With HSE12s, we obtain for La2Rh3Hg in R-3m a density of electronic states g(E) within roughly 0.4 eV on either side of the Fermi level of 0.477 states/eV per atom.